Calculated properties

Calculations on trigonal Ga4TeSe2S (space group P3m1, no. 156) (P3m1 order with 25% unlike pairs) with PBE+D3(BJ) yield a cell parameter a of 3.816 angstrom, a length of lattice vector c of 15.98 angstrom, a crystal density of 4.917 g/cm3 and a mean nearest-neighbour (NN) spacing of 2.474 angstrom.